Within CCSD(T)//ωB97X-D3(BJ), gaseous AlH(OSiMe3) (name: hydrido(trimethylsiloxo)aluminium) (remark: not checked against measurements) is found to have an IP_vert of 7.57 eV, an adiabatic ionisation energy to the rearranged cation of 6.52 eV, an E(neutral) − E(anion) with both at the neutral equilibrium geometry of 0.86 eV, an adiabatic electron affinity Eea of 1.29 eV and a vertical photodetachment energy of the anion of 1.72 eV.

the elementary step CH2CH2OH* + * → CH2CHOH* + H* on Ir(111) was studied in harmonic transition-state theory on rev-vdW-DF2 (remark: this method missed its lab check on barriers), where its log10 k_fwd (s⁻¹) at 200 °C equals 8.9, its log10 k_fwd (s⁻¹) at 300 °C equals 9.8, its log10 k_fwd (s⁻¹) at 400 °C equals 10.4 and its log₁₀(k_−1/s⁻¹), reverse step, per site with θ = 1 for each reacting adsorbate, T = 300 °C equals 6.8.

Within RPBE//rev-vdW-DF2, adsorbed Ni(CH3CH(CH3)NCHCNCH(CH3)CH3) fragment on the Si-terminated (111) facet of NiSi2 (remark: the same calculation in rev-vdW-DF2 missed its lab check) is found to have a formation energy referenced to solid Ni and gas-phase CH4, NH3 and H2 of 9.16 eV.

the gas-phase silylation IrCl3 + Si2H6 → Ir(SiH3)Cl2 + SiH3Cl was studied in ωB97M-V//ωB97X-D3(BJ), where its Eckart tunnelling correction κ for the highest-energy TS at 100 °C equals 1, its Eckart tunnelling correction κ for the highest-energy TS at 200 °C equals 1, its Eckart tunnelling correction κ for the highest-energy TS at 300 °C equals 1 and its Eckart tunnelling correction κ for the highest-energy TS at 400 °C equals 1.

gaseous MoCl2(OH)⁻ (quintet, anion of: dichloro(hydroxo)molybdenum) was studied in ωB97M-V//ωB97X-D3(BJ), where its triplet–quintet electronic energy gap, E(triplet) − E(quintet) equals 0.48 eV.

PH2(NH2) → PH2 + NH2 (gas phase) was studied in PBE0-D3(BJ)//ωB97X-D3(BJ) (remark: not checked against measurements), where its bond dissociation energy at 0 K equals 3.13 eV.

Within RPBE//rev-vdW-DF2, the elementary step cyclo[C(CHCH2)CHCHCHCHCH]* → cyclo[C(CHCH)CHCHCHCHCH]* + H* on the Ru(10-15) surface (remark: not checked against measurements) is found to have an energy of reaction with all species adsorbed separately of 0.14 eV.

Within hybrid DFT (HSE06), an O vacancy (charge +1; the missing O was bonded to 1 Ga and 2 Zn; nearest metals Ga at 1.9 Å, Zn at 2.2 Å, Zn at 2.3 Å, Zn at 3.3 Å and Zn at 3.4 Å) in amorphous ternary oxide containing gallium and zinc in a mole ratio of 1 to 2 (remark: not checked against measurements; a learned potential made the glass) is found to have an E(q) − [E(q+1) + E(q−1)]/2 (positive means charge state q is never stable) of 0.44 eV.

the elementary step HCO* + * → CH* + O* on Pt(111) was studied in RPBE//rev-vdW-DF2 (remark: not checked against measurements), where its energy of reaction with all species adsorbed separately equals 0.67 eV.

polar orthorhombic (Pca21) ZrO2 with Ti on 6.25% of the cation sites (stress-free, Zr30Ti2O64 SQS supercell, one configuration) was studied in DFT-LDA (remark: not checked against measurements), where its direction-averaged optical permittivity equals 5.64.

Within ωB97M-V/SMD//B3LYP-D4, the first Si-N cleavage intermediate (silicon nitride cluster model Si(NH2)3-NHSiF3, etchant H3PO4, aqueous) (3 further explicit waters, etchant at 1 mol/L, associative path; at this point: adduct) is found to have a bond order (Wiberg) of the Si–N linkage to the departing fragment of 0.69, a net atomic charge of the silicon centre from intrinsic atomic orbitals of 1.73 e, an IAO charge on the leaving N of -1.21 e and a Si-O WBO (newly formed bond) of 0.31.

AlH(CH3)2Cl adsorbed on the Al-terminated θ-CuAl2(001) surface was studied in optB88-vdW//rev-vdW-DF2 (remark: the same calculation in rev-vdW-DF2 missed its lab check; an adsorbate has partly split), where its formation energy referenced to solid Al and gas-phase CH4, HCl and H2 equals -1.79 eV.